## intermetallic Zr2AuZn in P4/mmm, #123
SevenNet-0 (machine-learned potential) results
GH: 17.25 GPa
Young's modulus E in the Hill approximation: 49.28 GPa
elastic tensor component C11: 118.3 GPa
elastic tensor component C12: 107.5 GPa
elastic tensor component C13: 114.7 GPa
elastic tensor component C33: 133.7 GPa